* silver bismuth telluride (Ag3BiTe4) [Pmn21], (010) slab, 15.5 Å thick film: r²SCAN mean nearest-neighbour distance 2.766 Å, extent of the slab's atomic coordinates along the surface normal 14.25 Å, minimum interatomic distance 2.665 Å
* Sc2CoGa intermetallic, film with its surfaces parallel to the (110) planes, ≈9 Å thick, Ga → Ru substitution at the outermost Ga sites: GGA-PBEsol mean nearest-neighbour distance 2.591 Å, height difference Δz between the highest and lowest atoms 6.917 Å, minimum distance d_min from a substitution site to any atom in the rest of the slab 2.565 Å
* PtCu2Al intermetallic [C2/m], (010) slab, 5.5 Å thick film: r²SCAN mean nearest-neighbour distance 2.458 Å, extent of the slab's atomic coordinates along the surface normal 4.184 Å, minimum interatomic distance 2.413 Å
* Rb2PBr5(100) [I4mm], 15.4 Å thick film: r²SCAN mean nearest-neighbour distance 2.732 Å, extent of the slab's atomic coordinates along the surface normal 15.30 Å, minimum interatomic distance 2.243 Å
* BaCaZn intermetallic, film with its surfaces parallel to the (100) planes, thickness: approx. 14 Å, indexing: ordered cell, substitution: Cd for outermost Ca: GGA-PBEsol mean nearest-neighbour distance 3.129 Å, height difference Δz between the highest and lowest atoms 11.62 Å, minimum distance d_min from a substitution site to any atom in the rest of the slab 2.785 Å
* Sr2Pd2Ag intermetallic [P4/mbm], (100) slab, 18.5 Å thick film: r²SCAN mean nearest-neighbour distance 2.865 Å, extent of the slab's atomic coordinates along the surface normal 18.16 Å, minimum interatomic distance 2.665 Å
* AuAg4Sn intermetallic [Amm2], (110) slab, 7.7 Å thick film: r²SCAN mean nearest-neighbour distance 2.828 Å, extent of the slab's atomic coordinates along the surface normal 6.146 Å, minimum interatomic distance 2.816 Å
* CoPtNi2 intermetallic [I4/mmm], (100) slab, 9.0 Å thick film: GGA-PBEsol mean nearest-neighbour distance 2.490 Å, extent of the slab's atomic coordinates along the surface normal 7.255 Å, minimum interatomic distance 2.455 Å
* Cs2OsCl5Br(100) [I4mm], 14.6 Å thick film: r²SCAN mean nearest-neighbour distance 2.639 Å, extent of the slab's atomic coordinates along the surface normal 14.30 Å, minimum interatomic distance 2.321 Å
* Ag5In4 [P-1], (001) surface, 8.8 Å film: r²SCAN mean nearest-neighbour distance 2.811 Å, extent of the slab's atomic coordinates along the surface normal 7.136 Å, minimum interatomic distance 2.780 Å
* TiNb2Zn6 intermetallic [P6/mmm], (10-10) slab, 18.9 Å thick film: r²SCAN mean nearest-neighbour distance 2.564 Å, extent of the slab's atomic coordinates along the surface normal 17.24 Å, minimum interatomic distance 2.387 Å
* ordered CaAuP0.5Sb0.5(11-20) [P3m1], 4.4 Å thick film: GGA-PBEsol mean nearest-neighbour distance 2.645 Å, extent of the slab's atomic coordinates along the surface normal 3.802 Å, minimum interatomic distance 2.477 Å
* PdWP2 [P63/mmc], (11-20) surface, 8.5 Å film: r²SCAN mean nearest-neighbour distance 2.391 Å, extent of the slab's atomic coordinates along the surface normal 7.049 Å, minimum interatomic distance 2.350 Å
* Ni3Cu intermetallic [C2/m], (010) slab, 3.7 Å thick film: GGA-PBEsol mean nearest-neighbour distance 2.337 Å, extent of the slab's atomic coordinates along the surface normal 2.438 Å, minimum interatomic distance 2.257 Å
* Ag5In2Sn2 intermetallic [P-1], (010) slab, 20.3 Å thick film: GGA-PBEsol mean nearest-neighbour distance 2.859 Å, extent of the slab's atomic coordinates along the surface normal 18.23 Å, minimum interatomic distance 2.793 Å
* NbAu2 intermetallic [Cmcm], (001) slab, 9.6 Å thick film: r²SCAN (remark: doubtful: the cells may differ in a second way, such as a distortion that only some of them made, so their differences needn't come from the stated change) mean nearest-neighbour distance 2.751 Å, extent of the slab's atomic coordinates along the surface normal 7.406 Å, minimum interatomic distance 2.601 Å
* Co2PdNi4 intermetallic [R-3m], (11-20) slab, 6.3 Å thick film: r²SCAN mean nearest-neighbour distance 2.383 Å, extent of the slab's atomic coordinates along the surface normal 5.640 Å, minimum interatomic distance 2.330 Å
* MgY2GeO6 [R-3], (11-20) surface, 8.1 Å film: HSE mean nearest-neighbour distance 1.945 Å, extent of the slab's atomic coordinates along the surface normal 7.321 Å, minimum interatomic distance 1.798 Å
* Y6Ru5Ag [Immm], (001) surface, 21.5 Å film: r²SCAN mean nearest-neighbour distance 2.897 Å, extent of the slab's atomic coordinates along the surface normal 19.48 Å, minimum interatomic distance 2.796 Å
* Co5Cu2 intermetallic [R-3m], (11-20) slab, 6.2 Å thick film: r²SCAN mean nearest-neighbour distance 2.370 Å, extent of the slab's atomic coordinates along the surface normal 4.896 Å, minimum interatomic distance 2.323 Å
* ruthenium nickel silicide (RuNiSi) [Pnma], (100) slab, 8.2 Å thick film: r²SCAN mean nearest-neighbour distance 2.308 Å, extent of the slab's atomic coordinates along the surface normal 7.445 Å, minimum interatomic distance 2.246 Å
* Rb2HgGeSe4 [I-4], (100) surface, 3.9 Å film: HSE mean nearest-neighbour distance 2.651 Å, extent of the slab's atomic coordinates along the surface normal 3.345 Å, minimum interatomic distance 2.289 Å
* Sr5Ga2 [C2/c], (001) surface, 4.0 Å film: r²SCAN mean nearest-neighbour distance 3.198 Å, extent of the slab's atomic coordinates along the surface normal 3.712 Å, minimum interatomic distance 3.160 Å
* CoPt intermetallic [P-3m1], (10-10) slab, 9.2 Å thick film: GGA-PBEsol (remark: doubtful: the cells may differ in a second way, such as a distortion that only some of them made, so their differences needn't come from the stated change) mean nearest-neighbour distance 2.470 Å, extent of the slab's atomic coordinates along the surface normal 7.252 Å, minimum interatomic distance 2.356 Å